First-principles data

compound	case	method	remark	initial-state O 1s core-level binding energy shift relative to the O average in the defect-free film [eV]	initial-state O 1s core-level shift (CLS) from the same atom's binding energy in the pristine structure [eV]
a-InGaZnO4 at a low density of 4.75 g/cm³	O atom (bonded to 2 In and 1 Zn; 3.70 Å from the defect) at interstitial H (charge -1; as a hydroxyl; nearest metals Ga at 2.4 Å, Zn at 2.6 Å, In at 2.8 Å, Zn at 3.3 Å and Zn at 3.4 Å)	r²SCAN	not checked against measurements; a learned potential made the glass; metals trap two of the electrons, and in HSE06 such forms are almost never as stable as charge +1; includes a lasting rearrangement of the glass; without the cell's charged background, about 0.2 eV higher per unit of positive charge; with the core hole its sign may differ	-0.77	-0.43